- Ni4GeSi3 (space group P4mm): DFT-HSE06 density of electronic states g(E) within roughly 0.2 eV on either side of the Fermi level 0.225 states/eV per atom
- tetragonal Ru3CoNi4 (space group P4/mmm, no. 123): OFR2 density of electronic states g(E) within roughly 0.2 eV on either side of the Fermi level 1.410 states/eV per atom, near-E_F spin polarization -24.76 %, maximum atom-resolved spin moment 1.817 μ_B
- monoclinic Ca2Pt2In (space group C2/c, no. 15), +1.5% biaxial strain in the (100) plane, other dimensions held: DFT-HSE06 density of electronic states g(E) within roughly 0.2 eV on either side of the Fermi level 0.287 states/eV per atom, strain energy 5.139 meV per atom, average in-plane normal stress (+ tensile, − compressive) 2.307 GPa
- trigonal HfTa2S2Se4 (space group P3m1, no. 156), +4.5% biaxial strain in the (0001) plane: r2SCAN+rVV10 density of electronic states g(E) within roughly 0.2 eV on either side of the Fermi level 0.661 states/eV per atom
- tetragonal AgCd6Sn (space group P4/mmm, no. 123): DFT-r2SCAN (remark: doubtful) density of electronic states g(E) within roughly 0.2 eV on either side of the Fermi level 0.315 states/eV per atom
- orthorhombic Sr4PdAu3 (space group Pmm2, no. 25), +1.5% uniaxial strain along [001]: DFT-HSE06 (remark: doubtful) density of electronic states g(E) within roughly 0.2 eV on either side of the Fermi level 0.389 states/eV per atom
- Ti3Sn (space group Pm-3m), +2.4% biaxial strain in the (110) plane: DFT-HSE06 density of electronic states g(E) within roughly 0.2 eV on either side of the Fermi level 0.852 states/eV per atom, mean magnitude of the group velocity on the Fermi surface 2.304 10⁵ m/s, strain energy 16.22 meV per atom, average in-plane normal stress (+ tensile, − compressive) 5.749 GPa
- tetragonal LaMnAl6 (space group P4/mmm, no. 123), on the lattice of SrMnAl6: DFT-HSE06 density of electronic states g(E) within roughly 0.2 eV on either side of the Fermi level 0.257 states/eV per atom, near-E_F spin polarization -40.81 %, maximum atom-resolved spin moment 3.716 μ_B
- tetragonal HfPd (space group P4/nmm, no. 129), +3% biaxial strain in the (110) plane: DFT-HSE06 density of electronic states g(E) within roughly 0.2 eV on either side of the Fermi level 0.595 states/eV per atom, mean magnitude of the group velocity on the Fermi surface 2.881 10⁵ m/s, strain energy 26.52 meV per atom, average in-plane normal stress (+ tensile, − compressive) 7.303 GPa
- tetragonal TaMnAl2 (space group P4/mmm, no. 123): DFT-PBEsol density of electronic states g(E) within roughly 0.2 eV on either side of the Fermi level 0.527 states/eV per atom, near-E_F spin polarization -31.61 %, shear modulus (VRH average) 80.14 GPa, aggregate Young's modulus Y (VRH) 205.0 GPa, elastic stiffness coefficient c11 325.0 GPa, elastic stiffness coefficient c12 65.15 GPa
- Co4Cu5Ni (space group P2/m), +0.8% uniaxial strain along [100]: EV93 density of electronic states g(E) within roughly 0.2 eV on either side of the Fermi level 0.934 states/eV per atom, near-E_F spin polarization -64.17 %, maximum atom-resolved spin moment 1.773 μ_B
- cubic RuNiPtAl (space group F-43m, no. 216): DFT-r2SCAN density of electronic states g(E) within roughly 0.2 eV on either side of the Fermi level 1.459 states/eV per atom, mean magnitude of the group velocity on the Fermi surface 1.592 10⁵ m/s